Compound & System & Functional & Remark & Em (hop into adjacent Ru vacancy) [eV] \\
\hline
Hf on Ru's site in amorphous Ru37Ta37N26 & mean over sites & RPBE on r²SCAN geometries & not checked against measurements; a learned potential made the glass; some hops end in hardly any well; only 1 site gave a value; sites were chosen for an easy hop of the host's atom & 0.48 \\
La atom occupying an Ru site in amorphous Ru50Zr50 & arithmetic mean over sites & DFT-r2SCAN & not checked against measurements; a learned potential made the glass; some hops end in hardly any well; only 1 site gave a value; sites were chosen for an easy hop of the host's atom & 0.28 \\
K atom occupying an Ru site in amorphous Ru70Ta30 & arithmetic mean over sites & DFT-r2SCAN & not checked against measurements; a learned potential made the glass; only 1 site gave a value; sites were chosen for an easy hop of the host's atom & 0.32 \\
P on Ru's site in amorphous Ru46W28N26 & mean over sites & DFT-r2SCAN & not checked against measurements; a learned potential made the glass; only 1 site gave a value; sites were chosen for an easy hop of the host's atom & 0.69 \\